Calculated properties

monolayer WSSe (S side down) on AuIn2(111) was studied in r²SCAN+rVV10, where its ideal work of separation (unrelaxed) equals 0.446 J/m², its interface distance d equals 2.785 angstrom, its contact work function equals 4.205 eV and its VL shift on addition of the two-dimensional layer equals -0.430 eV. Within r²SCAN with HSE06 band edges, the amorphous Al2O3/crystalline MoZr interface, interfacial oxygen 4.5 nm⁻² (remark: a learned potential made the glass; doubtful) is found to have a φBp of 4.716 eV. the TaB2(10-12)/PtGeSe(010) interface was studied in r²SCAN+rVV10, where its smallest cross-interface atomic separation equals 2.60 angstrom and its dipole potential step across the interface equals -0.93 eV. Within r²SCAN+rVV10, P63/mcm Hf5Ge3(10-10) on Cmc21 Bi2GeO5(110) (remark: this method failed a lab check: work of separation) is found to have a work of separation per unit area of 3.47 J/m². Within dielectric-dependent PBE0, the amorphous Si0.9La0.1O1.19N0.51/GaN interface (remark: a learned potential made the glass) is found to have a computed insulator band gap of 6.538 eV. the ZnSnP2(100)/cubic CdS(100) interface, coincidence cell 2 was studied in r²SCAN+rVV10 with HSE06 band edges (remark: not checked against measurements), where its valence band offset ΔEv (positive if lower in CdS) equals 0.71 eV and its conduction band offset ΔEc (positive if lower in CdS) equals 0.31 eV. Within r2SCAN, Ti on GaN(10-10) is found to have a specific interfacial energy of -2.10 J/m². the TmMg(100)/Nb3Ge(100) interface was studied in r²SCAN+rVV10, where its work of separation per unit area equals 3.30 J/m², its smallest cross-interface atomic separation equals 2.89 angstrom and its contact potential difference equals -0.53 eV. Within r²SCAN+rVV10 with dielectric-dependent hybrid r²SCAN band edges, I-42d CdSiAs2(110) on F-43m CuBr(110) (remark: this method missed its lab check) is found to have a valence band offset ΔEv (positive if lower in CuBr) of 0.61 eV and a conduction band offset ΔEc (positive if lower in CuBr) of -0.52 eV. the CoSi(100)/rock-salt NbN(100) interface was studied in r²SCAN+rVV10, where its work of separation per unit area equals 2.73 J/m², its smallest cross-interface atomic separation equals 2.10 angstrom and its contact potential difference equals 1.50 eV. Within a dielectric-dependent hybrid + spin-orbit coupling, the LaAlxSc1−xO3 (x = 0.25)/LaxY1−xScO3 (x = 0.5) interface, (001) orientation, at the in-plane lattice constant of GdScO3 (remark: this method failed a lab check: barrier for electrons) is found to have a conduction band offset ΔEc (positive if lower in LaAl0.25Sc0.75O3) of 0.012 eV. Pd(001) deposited on diamond-structured C(110) was studied in r²SCAN+rVV10 (remark: this method failed its lab check), where its interface separation energy equals 4.24 J/m², its Wad (capped at 2γ_metal) equals 4.20 J/m² and its contact angle (CA) equals 0 °. Experimentally, Pd on C (graphite) has a work of adhesion of 2.5 J/m² (1833 K, liquid metal, contact angle).